Calculated properties

Q: What does HSE06 hybrid DFT give for the Ti-Au compound Ti2Au (#139)?
A: The density of states within about 0.4 eV of the Fermi energy is 0.380 states/eV per atom.

Task: estimate the vdW-DF3-opt1 result for Sr2Pt6BC (#99) (2 + 2 superlattice).
Answer: density of states within about 0.4 eV of the Fermi energy 0.280 states/eV per atom

Q: What does DFT (PBEsol) give for the U-Co-Ni-Sn compound UCo2Ni2Sn (#115) (2 + 2 superlattice)?
A: The density of states within about 0.4 eV of the Fermi energy is 1.358 states/eV per atom, the spin polarization near the Fermi level is -28.39 % and the maximum atom-resolved spin moment is 0.800 μB.

Q: What does MS-B86bl give for the V-Pd-Pt compound VPd2Pt2 (#83) (1 + 1 superlattice)?
A: The density of states within about 0.4 eV of the Fermi energy is 1.091 states/eV per atom.